We ran SevenNet-l3i5+D3(BJ) (machine-learned potential) on monoclinic Ba2SiTeSe3 in P21/m and found that its G_H is 12.53 GPa, its Young's modulus (Voigt–Reuss–Hill average) is 32.82 GPa, its ν_H is 0.309, its polycrystalline longitudinal elastic wave velocity v_l is 2.990 km/s, its v_t (polycrystal) is 1.571 km/s and its elastic-constant Debye temperature T_D is 166.2 K.
When monoclinic MgHg3S2TeSe in Pm is calculated with PET-OMat-S (machine-learned potential), the G_H is 13.95 GPa, the Young's modulus (Voigt–Reuss–Hill average) is 37.68 GPa, the ν_H is 0.350, the polycrystalline longitudinal elastic wave velocity v_l is 3.088 km/s, the v_t (polycrystal) is 1.482 km/s and the elastic-constant Debye temperature T_D is 160.9 K.
When CoNi4 in I4/m is calculated with MACE-MPA-0 (machine-learned potential), the G_H is 106.0 GPa, the Young's modulus (Voigt–Reuss–Hill average) is 273.9 GPa, the C11 is 337.7 GPa, the C12 is 148.1 GPa, the C13 is 174.1 GPa and the C33 is 305.8 GPa.
We ran r2SCAN on hexagonal chromium dinitride (CrN2) in P-6m2 and found that its G_H is 246.8 GPa, its Young's modulus (Voigt–Reuss–Hill average) is 600.0 GPa, its C11 is 549.2 GPa, its C12 is 175.6 GPa and its C13 is 165.7 GPa.
We ran PET-OMAD-S (machine-learned potential) on rhombohedral In4Al3N7 in R3m and found that its G_H is 122.0 GPa, its Young's modulus (Voigt–Reuss–Hill average) is 302.9 GPa, its C11 is 376.0 GPa, its C12 is 132.3 GPa, its C13 is 75.76 GPa and its C33 is 431.9 GPa.
We ran PET-OMat-S (machine-learned potential) on orthorhombic AlCoAg14 in Cmmm and found that its G_H is 24.33 GPa, its Young's modulus (Voigt–Reuss–Hill average) is 67.14 GPa, its ν_H is 0.380, its polycrystalline longitudinal elastic wave velocity v_l is 3.615 km/s, its v_t (polycrystal) is 1.591 km/s and its elastic-constant Debye temperature T_D is 207.0 K.
When tetragonal MgHgGe2As4 in I-4 is calculated with MACE-MPA-0 (machine-learned potential), the G_H is 17.42 GPa, the Young's modulus (Voigt–Reuss–Hill average) is 47.03 GPa, the C11 is 73.54 GPa, the C12 is 48.38 GPa, the C13 is 43.62 GPa and the C33 is 58.52 GPa.
We ran MACE-MPA-0 (machine-learned potential) on orthorhombic Ir3Fe3Pd in Cmcm and found that its G_H is 97.81 GPa, its Young's modulus (Voigt–Reuss–Hill average) is 252.5 GPa, its ν_H is 0.291, its polycrystalline longitudinal elastic wave velocity v_l is 4.764 km/s, its v_t (polycrystal) is 2.587 km/s and its elastic-constant Debye temperature T_D is 358.2 K.
When cubic Cs2PdH6 in Fm-3m is calculated with WC, the G_H is 5.86 GPa, the Young's modulus (Voigt–Reuss–Hill average) is 15.33 GPa, the C11 is 21.59 GPa, the C12 is 9.20 GPa and the C44 is 5.64 GPa.
We ran SevenNet-0 (machine-learned potential) on rhombohedral CaYB2S6 in R-3 and found that its G_H is 11.95 GPa, its Young's modulus (Voigt–Reuss–Hill average) is 32.87 GPa, its C11 is 66.25 GPa, its C12 is 41.33 GPa, its C13 is 33.56 GPa and its C33 is 51.71 GPa.
We ran MACE-MPA-0 (machine-learned potential) on orthorhombic Y2ReRu2 in Immm and found that its G_H is 47.61 GPa, its Young's modulus (Voigt–Reuss–Hill average) is 127.7 GPa, its ν_H is 0.341, its polycrystalline longitudinal elastic wave velocity v_l is 4.661 km/s, its v_t (polycrystal) is 2.289 km/s and its elastic-constant Debye temperature T_D is 278.8 K.
We ran rVV10 on monoclinic CF2OS in P21/c and found that its G_H is 3.43 GPa, its Young's modulus (Voigt–Reuss–Hill average) is 9.31 GPa and its ν_H is 0.358.